{"formula": "Tc2ZnMgO6", "sg": "No. 146", "xc": "HSE06", "theoretical min. direct gap [eV]": 2.93}
{"formula": "needle-like strontium hafnium selenide", "xc": "r2SCANh", "volume per atom [Å³ per atom]": 25.9}
{"formula": "fluorite-type strontium dibromide (211) surface", "xc": "r2SCAN", "E_surf [J/m²]": 0.29}
{"formula": "WAg2Rb8S8", "sg": "No. 5", "xc": "r2SCAN", "elastic shear modulus [GPa]": 5, "Young's modulus of elasticity [GPa]": 13}